r²SCAN+U predicts that Na2AgUCl8 (P2/m, #10) has an energy above hull of 47 meV/atom and a density of 3.28 g/cm³. HSE06 predicts that SbAs2P (Pm) has a calculated band gap of 0.00 eV. r²SCAN gives Ti10Sn6Si (P-31m) (remark: metallic, and in good metals electrons carry most of the heat) a bulk over shear modulus of 1.73, a longitudinal sound speed of 5.67 km/s, a transverse sound speed of 3.24 km/s, a mean sound speed of 3.60 km/s, a Debye temperature of 405 K and a minimum lattice thermal conductivity of 0.97 W/(m K). r²SCAN gives NiPt5Al2 (Pbam) a mean Bader basin volume (Ni) of 10.4 Å³, a mean Bader basin volume (Pt) of 18.6 Å³ and a mean Bader basin volume (Al) of 5.0 Å³. r²SCAN gives Nb5Si2As (I4/mcm, #140) a field gradient Vzz (Si) of 2.16 ×10²¹ V/m², a field gradient's asymmetry (Si) of 0.49, a field gradient Vzz (As) of 5.87 ×10²¹ V/m², a field gradient's asymmetry (As) of 0.00, a quadrupole coupling size (As) of 44.1 MHz and a highest NQR line (As) of 22.1 MHz. r²SCAN gives KNd(SO4)2·H2O (P21/c, #14) a shear modulus of 19.6 GPa, a Young's modulus of 50.1 GPa, a Poisson ratio of 0.28, a density of 3.37 g/cm³, a hydrostatic bulk modulus of 33.1 GPa and a universal anisotropy index of 1.2. r²SCAN predicts that antiperovskite Nd3InN (Pm-3m) has a colour CIELAB (L*) of 80, a colour CIELAB (a*) of 2, a colour CIELAB (b*) of 6 and a colour CIELAB (C*) of 6. r²SCAN gives CaMgIn (P63/mmc) a states at the Fermi level of 0.41 per eV per atom. r²SCAN predicts that YPtAl5 (P4/mmm, #123) has a mean Bader basin volume (Y) of 15.4 Å³, a mean Bader basin volume (Pt) of 39.8 Å³ and a mean Bader basin volume (Al) of 14.5 Å³. r²SCAN+U gives YPu2F8 (C2/m, #12) a spin polarisation of current of 100 %. r²SCAN predicts that Mg4InGa3 (P4/mmm) has an electrons per atom (filled shells, Ga 4p) of 2.7 and a band centre from the Fermi level (filled shells, Ga 4p) of -3.02 eV. r²SCAN predicts that NdPd2O4 (I41/a, #88) has a field gradient Vzz (O) of -9.60 ×10²¹ V/m², a field gradient's asymmetry (O) of 0.63, a quadrupole coupling size (O) of 5.94 MHz and a highest NQR line (O) of 1.67 MHz.